Simulation summary

alpha-KHF2 (I4/mcm, No. 140), Na_K center / r2SCAN with HSE06 band edges / E_ZPL (electron capture, initial charge +1) 6.64 eV / reorganization energy for electron capture by the q = +1 defect 3.53 eV / average phonon energy for electron capture in charge state +1 70 meV / lower-bound Huang-Rhys factor for capture of an electron by the defect with charge +1 50.7 / classical activation energy for non-radiative electron capture by a centre of charge +1 0.69 eV / vertical emission energy for radiative electron capture by the +1 state 3.11 eV
Sr2TaN3 (C2/c), Ta vacancy, in the growth that favours it most / r2SCAN with HSE06 band edges / E_f(q = +3, EF = E_VBM) 0.02 eV / E_f(q = +2, EF = E_VBM) 1.52 eV / E_f(q = +1, EF = E_VBM) 2.19 eV / E_f(q = 0, EF = E_VBM) 3.87 eV / E_f(q = -1, EF = E_VBM) 6.42 eV / E_f(q = -2, EF = E_VBM) 9.18 eV